Simulation summary

r2SCAN meta-GGA gives Ti2VSi2C5 [P3m1, trigonal] (+1.5% (11-20) biaxial strain) a density of states within about 0.2 eV of the Fermi level of 0.361 states/eV per atom, a spin polarisation near the Fermi level of 58.03 % and a largest spin moment on one atom of 0.541 μB.

r2SCAN meta-GGA predicts that Zn6Pd2Pt [C2/m, monoclinic] has a density of states within about 0.2 eV of the Fermi level of 0.238 states/eV per atom.